Calculated properties

DFT-r2SCAN run on trigonal Y2Ge3N4 in P-3m1 finished: formation energy = -0.4 eV/atom